Calculated properties

According to LDA, Ga2HgCoSr (#123) has a volume of 20 Å³/atom. According to MACE-MPA-0 (machine-learned potential), SnGe2Si3N8 (#6) has a volume of 12 Å³/atom.